{"compound": "NaSbTeSe", "space_group": "P2/m, No. 10", "method": "MACE-MPA-0+D3(BJ) (machine-learned potential)", "bulk modulus [GPa]": 36}
{"compound": "Zn2HfGeO6", "space_group": "R3, No. 146", "method": "MACE-MPA-0 (machine-learned potential)", "bulk modulus [GPa]": 165}
{"compound": "Co2GaAs", "space_group": "P21", "method": "SevenNet-l3i5 (machine-learned potential)", "bulk modulus [GPa]": 153}
{"compound": "Ba2TiPbO6", "space_group": "P4mm, No. 99", "method": "PBE", "bulk modulus [GPa]": 103}
{"compound": "ordered SrSe0.75S0.25", "space_group": "Pm-3m, No. 221", "method": "PET-OMat-S+D3(BJ) (machine-learned potential)", "bulk modulus [GPa]": 46}
{"compound": "TaVP2", "space_group": "Imm2", "method": "PBE", "bulk modulus [GPa]": 188}
{"compound": "Pt5PdSi3", "space_group": "C2, No. 5", "method": "PBE", "bulk modulus [GPa]": 198}
{"compound": "Bi3SbSeTe5", "space_group": "Cm, No. 8", "method": "SevenNet-l3i5+D3(BJ) (machine-learned potential)", "bulk modulus [GPa]": 37}
{"compound": "HfZr2N3", "space_group": "P-3m1, No. 164", "method": "PBEsol", "bulk modulus [GPa]": 276}
{"compound": "YScTa2O8", "space_group": "P2, No. 3", "method": "MACE-MPA-0 (machine-learned potential)", "bulk modulus [GPa]": 145}
{"compound": "CoRh3Ag2Cu2", "space_group": "P1, No. 1", "method": "MACE-MPA-0 (machine-learned potential)", "bulk modulus [GPa]": 146}
{"compound": "ScInN2", "space_group": "P3m1", "method": "MACE-MPA-0+D3(BJ) (machine-learned potential)", "bulk modulus [GPa]": 117}
{"compound": "Hf2TiCN2", "space_group": "P3m1, No. 156", "method": "PBEsol", "bulk modulus [GPa]": 269}
{"compound": "SnGe2SiO8", "space_group": "P-1, No. 2", "method": "rigid-ion Morse (force field)", "bulk modulus [GPa]": 270}
{"compound": "In4Sb3As", "space_group": "P-43m", "method": "PBE", "bulk modulus [GPa]": 39}
{"compound": "RuFe2Ni", "space_group": "P4/mmm, No. 123", "method": "PBE", "bulk modulus [GPa]": 142}
{"compound": "Pd3PtSiGe3", "space_group": "Imm2, No. 44", "method": "PET-OMAD-S (machine-learned potential)", "bulk modulus [GPa]": 147}
{"compound": "ordered Si1.5Ge0.5C", "space_group": "P3m1, No. 156", "method": "PBEsol", "bulk modulus [GPa]": 126}
{"compound": "YRe2SiB", "space_group": "Cmcm, No. 63", "method": "MACE-MPA-0 (machine-learned potential)", "bulk modulus [GPa]": 172}
{"compound": "FeCo2Si6", "space_group": "P-3m1", "method": "PET-OMat-S (machine-learned potential)", "bulk modulus [GPa]": 143}
{"compound": "TiCo3Al2", "space_group": "Pmma", "method": "MACE-MPA-0 (machine-learned potential)", "bulk modulus [GPa]": 184}
{"compound": "InGa2Sb3", "space_group": "P3m1, No. 156", "method": "PBEsol", "bulk modulus [GPa]": 48}
{"compound": "ordered Hf0.5Zr0.5N", "space_group": "C2/m, No. 12", "method": "PET-OMAD-S (machine-learned potential)", "bulk modulus [GPa]": 253}
{"compound": "GeSb2Se2Te2", "space_group": "R3m, No. 160", "method": "rVV10", "bulk modulus [GPa]": 37}